MgCdSSe (space group P3m1), neutral Mg vacancy, 36-atom cell by DFT (r2SCAN) (remark: doubtful) → net spin magnetic moment per cell 0.252 μB, maximum local spin moment 0.045 μB
ScCu₃In₂O₆ (space group P3̄m1), Co_{Cu} (site 2 of 2), substitution level 1/9 by DFT-PBEsol (remark: doubtful: the moment doesn't fit the electron count, so bands are partly filled on this k-mesh) → net spin magnetic moment per cell 2.127 μB, maximum local spin moment 2.008 μB
HgS (space group P3221), Sb substituting for S, 1 in 12 by PBE+D3 → net spin magnetic moment per cell 1 μB, maximum local spin moment 0.827 μB
Sn₃Ge₂SiN₈ (space group Pm), C_{N} (site 8 of 8), 6.25% C doping by PW91 → net spin magnetic moment per cell 1 μB, maximum local spin moment 0.563 μB
ordered Ge₀.₅Si₀.₅O₂ (space group Cmmm), Vac_{Ge}⁰, 24-atom supercell by DFT-PBEsol (remark: doubtful: the cell isn't fully relaxed) → net spin magnetic moment per cell 0.459 μB, maximum local spin moment 0.054 μB
BaSrCuO₂Br (space group R3m), Na_{Ba}, substitution level 1/4 by DFT-PBE (remark: doubtful) → net spin magnetic moment per cell 0.000 μB, maximum local spin moment 0.000 μB
Sc₄GaAl₃N₈ (space group Pm), Vac_{N}⁰ (next to 2 Ga and 4 Sc), 32-atom supercell by DFT-PBEsol (remark: doubtful) → net spin magnetic moment per cell 0.279 μB, maximum local spin moment 0.037 μB
Sr₃BPO₃ (space group P6₃/mmc), S_{P}, 12.5% S doping by DFT (r2SCAN) (remark: doubtful) → net spin magnetic moment per cell 0.238 μB, maximum local spin moment 0.003 μB
ordered Ge₀.₂₅Si₀.₇₅O₂ (space group P4̄), As_{O} (next to 2 Si), substitution level 1/16 by MS2 → net spin magnetic moment per cell 1 μB, maximum local spin moment 0.322 μB
GeAsSe, Ge_{As}⁰ in a sheet, 24-atom supercell by DFT-PBEsol → net spin magnetic moment per cell 1 μB, maximum local spin moment 0.198 μB
tungsten sulfoselenide (WSeS) (space group P6̄m2), Vac_{W}⁰ (next to 3 S and 3 Se), 36-atom supercell by DFT-PBEsol (remark: doubtful) → net spin magnetic moment per cell 0.218 μB, maximum local spin moment 0.024 μB
InGa₂Sb₃ (space group Cm), Ga_{Sb}⁰ (next to 2 Ga and 2 In), 30-atom supercell by B3LYP (remark: doubtful) → net spin magnetic moment per cell 2 μB
TiSiC₂ (space group P3m1), Vac_{Ti}⁰ (site 1 of 3), 36-atom supercell by DFT (r2SCAN) → net spin magnetic moment per cell 1.918 μB, maximum local spin moment 0.296 μB
ZnTe (space group F-43m), neutral Zn vacancy, 32-atom cell by DFT-PBEsol → net spin magnetic moment per cell 0.066 μB, maximum local spin moment 0.005 μB
tetragonal lead titanate, Ga_{Pb}, substitution level 1/6 by DFT-PBE (remark: doubtful) → net spin magnetic moment per cell 1 μB
monoclinic cesium dihydrogen phosphate (space group P2₁/m), Oᵢ⁰, 32-atom supercell by hybrid DFT (HSE06) → net spin magnetic moment per cell 2 μB